| crystal | case | functional | remark | result |
|---|---|---|---|---|
| Al3O3N in the amorphous state | reaction Al-O + NH3 → Al-NH2 + H-O of one molecule with one Al-O bond, for one typical Al–O bond of length 1.86 Å, Al bound to 5 O and 1 N, departing O bound to 3 Al, Al–O–Al angles of 129° and 140° to this bond | transition-state theory on r²SCAN+rVV10 | not checked against measurements; a learned potential made the glass; other bonds change too; rough, as the saddle's unstable mode wasn't resolved; no tunnelling or back reaction | lg A at 25 °C (prefactor A in s⁻¹, incl. ZPVE contribution) 13.3; lg A at 400 °C (prefactor A in s⁻¹, incl. ZPVE contribution) 12.9; lg A at 900 °C (prefactor A in s⁻¹, incl. ZPVE contribution) 12.7 |
| GeS2 in the amorphous state | reaction S-S + H2O → S-OH + H-S of one molecule with one S-S bond, typical single bond, r = 2.02 Å, attacked S (1 S, 1 Ge), leaving S (1 S, 1 Ge, 105° to the bond) | transition-state theory on r²SCAN+rVV10 | not checked against measurements; a learned potential made the glass; the highest of 2 saddles; no tunnelling or back reaction | lg A at 25 °C (prefactor A in s⁻¹, incl. ZPVE contribution) 13.5; intrinsic rate constant at 400 °C with the molecule in place at the bond (log10 of the value in s⁻¹) -8.0; log10(r/s⁻¹) for the per-bond rate r at 400 °C and an equilibrium gas pressure of 1 bar -11.6; lg A at 400 °C (prefactor A in s⁻¹, incl. ZPVE contribution) 12.5; intrinsic rate constant at 900 °C with the molecule in place at the bond (log10 of the value in s⁻¹) 0.4; log10(r/s⁻¹) for the per-bond rate r at 900 °C and an equilibrium gas pressure of 1 bar -3.9 |
| Si2N2O in the amorphous state | reaction Si-O + CH3OH → Si-OCH3 + H-O of one molecule with one Si-O bond, one bond chosen as representative, 1.61 Å long, coordination 3 O + 1 N at the attacked Si and 2 Si at the leaving O, angle at that O 114° | transition-state theory on r²SCAN+rVV10 | not checked against measurements; a learned potential made the glass; the attacked bond doesn't fully break; no tunnelling or back reaction | lg A at 900 °C (prefactor A in s⁻¹, incl. ZPVE contribution) 13.4 |
| silicon-rich hydrogenated amorphous silicon nitride (SiN:H) with 13% H (modelled as Si52N56H16) | reaction Si-Si + NH3 → Si-NH2 + H-Si of one molecule with one Si-Si bond, at one 2.34 Å bond picked as typical, with the attacked Si bonded to 3 N and 1 Si, and the leaving Si to 2 N and 2 Si at angles of 98°, 118° and 121° to the bond | transition-state theory on r²SCAN+rVV10 | not checked against measurements; the glass is a bond-switching model; other bonds change too; includes the molecule's move from another atom, where it may react more easily; leaves out any barrier to the bond's final parting; no tunnelling or back reaction | lg A at 25 °C (prefactor A in s⁻¹, incl. ZPVE contribution) 15.4; intrinsic rate constant at 400 °C with the molecule in place at the bond (log10 of the value in s⁻¹) 3.7; lg A at 400 °C (prefactor A in s⁻¹, incl. ZPVE contribution) 13.8; intrinsic rate constant at 900 °C with the molecule in place at the bond (log10 of the value in s⁻¹) 7.6; lg A at 900 °C (prefactor A in s⁻¹, incl. ZPVE contribution) 13.4 |